First-principles data

Compound	Symmetry	Case	Functional	Result
CeCu₂Si₂	I4/mmm	-	r2SCAN+D3(BJ)+SOC	near-Fermi-level density of states (DOS, window half-width ≈ 0.2 eV) 1.325 states/eV per atom
BaCrS₃	P6₃/mmc	-	PBEsol	near-Fermi-level density of states (DOS, window half-width ≈ 0.2 eV) 0.689 states/eV per atom; spin polarization near the Fermi level 67.50 %; elastic tensor component C11 82.69 GPa; elastic tensor component C12 45.12 GPa; elastic tensor component C13 29.15 GPa; elastic tensor component C33 137.8 GPa
Sr2Au2Bi	-	(110) film, about 14 Å thick (on the ordered crystal's own axes)	r2SCAN	near-Fermi-level density of states (DOS, window half-width ≈ 0.2 eV) 0.280 states/eV per atom
Ta2AuAl	P4/mmm	(110) surface, 6.0 Å film	BEEF-vdW	near-Fermi-level density of states (DOS, window half-width ≈ 0.2 eV) 0.954 states/eV per atom
Ta₃MnRu₂(110) surface	P4/mmm	6.4 Å thick	r2SCAN	near-Fermi-level density of states (DOS, window half-width ≈ 0.2 eV) 0.768 states/eV per atom
RuIrO₄	Cmmm	-	PBEsol	near-Fermi-level density of states (DOS, window half-width ≈ 0.2 eV) 0.464 states/eV per atom
CaLa₂Te₃(10-10) surface	P-3m1	11.7 Å thick	PBEsol	near-Fermi-level density of states (DOS, window half-width ≈ 0.2 eV) 0.835 states/eV per atom
CaLaNiCu(010) surface	Amm2	7.9 Å thick	rev-vdW-DF2	near-Fermi-level density of states (DOS, window half-width ≈ 0.2 eV) 0.908 states/eV per atom